At the MACE-MPA-0 (machine-learned potential) level, Ta2Nb3C2N3 in P-6m2 shows a shear modulus (Hill average) of 124.1 GPa, a Young's modulus (Hill average) of 332.8 GPa, an elastic constant C11 of 555.0 GPa, an elastic constant C12 of 258.2 GPa, an elastic constant C13 of 206.0 GPa and an elastic constant C33 of 679.6 GPa.
According to PET-OMAD-S (machine-learned potential), GaAl4Sb5 in I-4m2 has a volume of 29.0 Å³/atom.
According to MACE-MPA-0 (machine-learned potential), BaCaCu4Si4 in Cmmm (on the lattice of BaCaAu4Si4) has a lowest optical phonon at the zone centre (negative if imaginary) of 29.85 cm⁻¹.
At the r2SCAN level, V3Zn intermetallic in Cmmm shows a volume of 13.3 Å³/atom.
At the r2SCANh level, CsMg4P2As in P4/mmm shows a calculated band gap of 2.05 eV.
According to PET-OMat-S (machine-learned potential), Mg4Zn4S7Se in P3m1 has a bulk modulus of 59 GPa.
According to PBEsol, HfFe2Pd9 intermetallic in P-3m1 (remark: not the ground state) has a density of states within about 0.4 eV of the Fermi level of 0.860 states/eV per atom, a spin polarisation near the Fermi level of -37.63 %, a shear modulus (Hill average) of 77.88 GPa, a Young's modulus (Hill average) of 206.6 GPa, a highest zone-centre vibration of the computed cell of 235.7 cm⁻¹ and a largest spin moment on one atom of 3.402 μB.
At the r2SCAN level, francium yttrium oxide (FrYO2) in P63/mmc shows a volume of 19.2 Å³/atom.
According to GAM, IrAl7 intermetallic in Pmmm has a density of states within about 0.2 eV of the Fermi level of 0.298 states/eV per atom.
According to PBEsol+D3(BJ)+U, Zn5Se4Te in R3m has a hole mass (harmonic mean over directions) of 0.279 m_e.
At the r2SCAN level, Ga6NPSb4 in Pmm2 shows a formation energy of -0.16 eV/atom.
According to r2SCAN, magnesium rhodium platinum boride (MgRh2PtB) in P4/mmm has a volume of 13.8 Å³/atom.